Computed values

At the PW6B95-D3(BJ)//ωB97X-D3(BJ) level, the protolytic elimination of HCl from Mo(CH3O)Cl4 + CH3OH to form Mo(CH3O)2Cl3 in the gas phase (remark: the same calculation in ωB97M-V missed its lab check on activation energies) shows an activation enthalpy at 298 K (from separated reactants, doublet path) of -11.1 kJ/mol.
According to LAK on r²SCAN geometries, an O atom (bonded to 2 In and 2 Zn; 3.13 Å from the defect) at an O vacancy (charge 0; the missing O was bonded to 1 Ga and 3 Zn; nearest metals Ga at 1.4 Å, Zn at 1.7 Å, Zn at 1.7 Å, Zn at 2.3 Å and Zn at 3.3 Å) in a-InGaZnO (In:Ga:Zn = 1:1:2) (remark: such values missed their lab check; a learned potential made the glass) has a quadrupole coupling C_Q of ¹⁷O of 1.60 MHz.
At the PBEsol ΔSCF on r²SCAN geometries level, an Al–Hf defect pair (Al_Y–Hf_Y) in cubic Y2O3 (Ia-3) (charge -1, on the Y site with 6 O at 2.25 to 2.33 Å and the Y site with 6 O at 2.28 Å, atom: Al with 2 O at 1.77 to 1.79 Å, part of the defect) (remark: such values missed their lab check, which had only other elements) shows a core-level Al 2p binding-energy shift (relative to Al on Y's site at charge 0) of -1.14 eV.
At the finite-field PBEsol level, those unreacted O-H bonds that were held in place (5 per cell) around the step O-H* + SiMe3(NMe2) → O-SiMe3* + HNMe2 on (111)-oriented bixbyite In2O3 with a hydroxylated surface (bridging OH: 3.4 nm⁻²) (slab model with a cell area of 1.8 nm²) (remark: not checked against measurements; each bond is taken as a local mode) shows a summed infrared intensity of their stretches (before the step, field normal to the surface) of 80 km/mol.
At the binary-encounter-Bethe (BEB) theory on G0W0 levels//ωB97X-D3(BJ) level, gaseous Hf(NMe2)3(SMe) (name: tris(dimethylamido)(methanethiolato)hafnium) (remark: not checked against measurements) shows a peak total electron-impact ionization cross section of 39.0 Å² and an electron energy at the peak of the ionization cross section of 70 eV.
At the r²SCAN on r²SCAN+rVV10 geometries level, a surface C atom (bonded to 3 Si, and to Si of the adsorbate; 0.1 Å above the adsorbate-free surface's top heavy atom) beside reacted SiMe3Cl (split into C2H6ClSi (on C and Si) and CH3 (on Si)) on 4H-SiC (11-20), clean (surface coverage 0.93 nm⁻²) (remark: other products may be lower) shows a Bader charge of C (ground state) of -2.72 e and a Bader charge of C (with the core hole, counting its charge) of -2.37 e.
At the ωB97M-V/C-PCM//B3LYP-D4 level, the aqueous reaction C2H12O4Si4 (SMILES C[Si]1(C)O[SiH2]O[SiH2]O[SiH2]O1) + H2O → Si(OH)(CH3)2(OSiH2OSiH2OSiH2OH) (un-ionized molecules at 1 M in pure water, without explicit solvation) (remark: checked against only a few measurements) shows a Gibbs energy of reaction at 25 °C of 27.4 kJ/mol.
At the r²SCAN with semicore states level, an O atom (bonded to 3 In at 2.02 to 2.07 Å) in amorphous In-Zn oxide (In:Zn = 5:1) (defect-free, quenched sample 3) (remark: such values missed their lab check; a learned potential made the glass) shows a quadrupole coupling C_Q of ¹⁷O of 4.69 MHz.